First-principles data

Q: What does RPBE//rev-vdW-DF2 give for the reaction 1/2 [Cu(iPr-amd)]2(g) + 1/2 AlCl3(g) → Cu(s) + 1/2 AlCl(g) + CH3CH(CH3)NC(CH3)NC(CH3)CH3(g) + HCl(g) (iPr-amd: N,N'-diisopropylacetamidinate) (remark: this method missed its lab check, putting depositions too far uphill)?
A: The electronic reaction energy is 1.83 eV, the reaction free energy with each gas at 1 bar (200 °C) is 0.41 eV, the reaction free energy with each gas at 1 bar (300 °C) is 0.15 eV and the reaction free energy with each gas at 1 bar (400 °C) is -0.11 eV.

Q: What does RPBE//rev-vdW-DF2 give for the reaction Ir(C2H4)2(acac)(g) → Ir(s) + 2 CH2CO(g) + 2 C2H4(g) + 1/2 C2H2(g) + H2(g) (acac: acetylacetonate) (remark: this method missed its lab check, putting depositions too far uphill)?
A: The electronic reaction energy is 3.35 eV, the reaction free energy with each gas at 1 bar (200 °C) is -0.62 eV, the reaction free energy with each gas at 1 bar (300 °C) is -1.33 eV and the reaction free energy with each gas at 1 bar (400 °C) is -2.03 eV.

Task: estimate the rev-vdW-DF2 result for the net reaction Mo(C6H6)2(gas) + 15 O2(gas) → Mo(solid) + 12 CO2(gas) + 6 H2O(gas) (remark: this method missed its lab check, putting depositions too far uphill).
Answer: electronic reaction energy -63.16 eV, reaction free energy with each gas at 1 bar (200 °C) -63.91 eV, reaction free energy with each gas at 1 bar (300 °C) -64.16 eV and reaction free energy with each gas at 1 bar (400 °C) -64.43 eV

Q: What does optB88-vdW//rev-vdW-DF2 give for the reaction Sc(Me-amd)Cp2(g) + 2 SiHCl3(g) → ScSi(s) + SiCl4(g) + 5/2 CpH(g) + 1/4 C2H2(g) + HCN(g) + 5/4 H2(g) + 1/2 N2(g) + 2 HCl(g) (Me-amd: N,N'-dimethylacetamidinate) (remark: this method missed its lab check, putting depositions too far uphill)?
A: The electronic reaction energy is 7.66 eV, the reaction free energy with each gas at 1 bar (200 °C) is 3.49 eV, the reaction free energy with each gas at 1 bar (300 °C) is 2.74 eV and the reaction free energy with each gas at 1 bar (400 °C) is 2.00 eV.

Task: estimate the optB88-vdW//rev-vdW-DF2 result for the reaction TiCpCl3(g) + 7 SiH2I2(g) → TiSi2(s) + 7/2 SiI4(g) + 3/2 SiCl2(g) + 5/2 C2H2(g) + 7 H2(g) (remark: this method missed its lab check, putting depositions too far uphill).
Answer: electronic reaction energy 8.09 eV, reaction free energy with each gas at 1 bar (200 °C) 4.04 eV, reaction free energy with each gas at 1 bar (300 °C) 3.31 eV and reaction free energy with each gas at 1 bar (400 °C) 2.56 eV

Task: estimate the rev-vdW-DF2 result for the reaction Cu(dmap)2(g) + [Al(N(CH3)2)3]2(g) + 3 H2(g) → CuAl2(s) + Hdmap(g) + CH3N(CH3)CH2C(CH3)O(g) + 6 HN(CH3)2(g) (Hdmap: 1-dimethylamino-2-propanol, dmap: 1-dimethylamino-2-propoxide) (remark: this method missed its lab check, putting depositions too far uphill).
Answer: electronic reaction energy 2.20 eV, reaction free energy with each gas at 1 bar (200 °C) -0.69 eV, reaction free energy with each gas at 1 bar (300 °C) -1.37 eV and reaction free energy with each gas at 1 bar (400 °C) -2.03 eV

Q: What does optB88-vdW//rev-vdW-DF2 give for the reaction Ru(hfac)2(CO)2(g) + CH3CH(CH3)OH(g) → Ru(s) + 2 Hhfac(g) + CH3C(CH3)O(g) + 2 CO(g) (Hhfac: hexafluoroacetylacetone (enol), hfac: hexafluoroacetylacetonate) (remark: this method missed its lab check, putting depositions too far uphill)?
A: The electronic reaction energy is 2.86 eV, the reaction free energy with each gas at 1 bar (200 °C) is 0.05 eV, the reaction free energy with each gas at 1 bar (300 °C) is -0.48 eV and the reaction free energy with each gas at 1 bar (400 °C) is -1.00 eV.

Task: estimate the r²SCAN+rVV10//rev-vdW-DF2 result for the reaction Ni(acac)2(g) + SiH(CH3)3(g) → Ni(s) + SiH3OC(CH3)(CHC(CH3)(O))(g) + 7/2 C2H4(g) + CO2(g) (acac: acetylacetonate) (remark: this method missed its lab check, putting depositions too far uphill).
Answer: electronic reaction energy 4.17 eV, reaction free energy with each gas at 1 bar (200 °C) 1.26 eV, reaction free energy with each gas at 1 bar (300 °C) 0.73 eV and reaction free energy with each gas at 1 bar (400 °C) 0.20 eV

Q: What does rev-vdW-DF2 give for the reaction 2 Ni(acac)2(g) + 7 Al(CH3)3(g) → Ni2Al3(s) + 4 Al(acac)(CH3)2(g) + 13/4 C2H4(g) + 13/2 CH4(g) (acac: acetylacetonate) (remark: this method missed its lab check, putting depositions too far uphill)?
A: The electronic reaction energy is -13.14 eV, the reaction free energy with each gas at 1 bar (200 °C) is -14.45 eV, the reaction free energy with each gas at 1 bar (300 °C) is -14.75 eV and the reaction free energy with each gas at 1 bar (400 °C) is -15.03 eV.

Q: What does optB88-vdW//rev-vdW-DF2 give for the reaction Co(iPr-dad)2(g) + 2 SiH4(g) → CoSi2(s) + 4 CH3CCH(g) + 4 HCN(g) + 10 H2(g) (iPr-dad: 1,4-diisopropyl-1,4-diazabutadiene) (remark: this method missed its lab check, putting depositions too far uphill)?
A: The electronic reaction energy is 14.37 eV, the reaction free energy with each gas at 1 bar (200 °C) is 1.81 eV, the reaction free energy with each gas at 1 bar (300 °C) is -0.36 eV and the reaction free energy with each gas at 1 bar (400 °C) is -2.56 eV.

Q: What does optB88-vdW//rev-vdW-DF2 give for the net reaction WCl6(gas) + 3 CH3CH2OH(gas) → W(solid) + 3 CH3CHO(gas) + 6 HCl(gas) (remark: this method missed its lab check, putting depositions too far uphill)?
A: The electronic reaction energy is 4.20 eV, the reaction free energy with each gas at 1 bar (200 °C) is -0.10 eV, the reaction free energy with each gas at 1 bar (300 °C) is -0.83 eV and the reaction free energy with each gas at 1 bar (400 °C) is -1.56 eV.

Task: estimate the r²SCAN+rVV10//rev-vdW-DF2 result for the reaction 0.7234 W(s) + H2O2(g) → 0.04255 W17O47(s) + H2(g) (remark: not checked against measurements).
Answer: electronic reaction energy -4.98 eV, reaction free energy with each gas at 1 bar (200 °C) -4.88 eV, reaction free energy with each gas at 1 bar (300 °C) -4.82 eV and reaction free energy with each gas at 1 bar (400 °C) -4.76 eV

Task: estimate the r²SCAN+rVV10//rev-vdW-DF2 result for the reaction 2 Co(acac)3(g) + 9 Al(CH3)3(g) → Co2Al9(s) + 9/2 CH3CHCH2(g) + 15/2 C2H4(g) + 12 CO(g) + 33/2 CH4(g) (acac: acetylacetonate) (remark: this method missed its lab check, putting depositions too far uphill).
Answer: electronic reaction energy 12.62 eV, reaction free energy with each gas at 1 bar (200 °C) -7.12 eV, reaction free energy with each gas at 1 bar (300 °C) -10.92 eV and reaction free energy with each gas at 1 bar (400 °C) -14.65 eV

Task: estimate the RPBE//rev-vdW-DF2 result for the reaction 7 Al(CH3CH(CH2)CH3)3(g) + ZrF4(g) → ZrAl3(s) + 4 Al(CH3CH(CH2)CH3)2F(g) + 13/2 CH3CH(CH3)CH3(g) + 13/2 CH3C(CH2)CH3(g) (remark: this method missed its lab check, putting depositions too far uphill).
Answer: electronic reaction energy -3.56 eV, reaction free energy with each gas at 1 bar (200 °C) -10.50 eV, reaction free energy with each gas at 1 bar (300 °C) -11.88 eV and reaction free energy with each gas at 1 bar (400 °C) -13.24 eV

Q: What does optB88-vdW//rev-vdW-DF2 give for the reaction MoH2Cp2(g) + 5 SiH2I2(g) → MoSi2(s) + 2 cyclo[CH(SiI3)CHCHCHCH](g) + SiI4(g) + 6 H2(g) (remark: this method missed its lab check, putting depositions too far uphill)?
A: The electronic reaction energy is -1.64 eV, the reaction free energy with each gas at 1 bar (200 °C) is -3.00 eV, the reaction free energy with each gas at 1 bar (300 °C) is -3.25 eV and the reaction free energy with each gas at 1 bar (400 °C) is -3.52 eV.

Task: estimate the RPBE//rev-vdW-DF2 result for the reaction 2 Ni(iPr-amd)2(g) + SiCl4(g) + 8 H2(g) → Ni2Si(s) + 4 CH3CH(CH3)NCHCH3(g) + 4 CH3CHCH2(g) + 4 HCl(g) + 4 NH3(g) (iPr-amd: N,N'-diisopropylacetamidinate) (remark: this method missed its lab check, putting depositions too far uphill).
Answer: electronic reaction energy -2.78 eV, reaction free energy with each gas at 1 bar (200 °C) -7.77 eV, reaction free energy with each gas at 1 bar (300 °C) -8.90 eV and reaction free energy with each gas at 1 bar (400 °C) -10.00 eV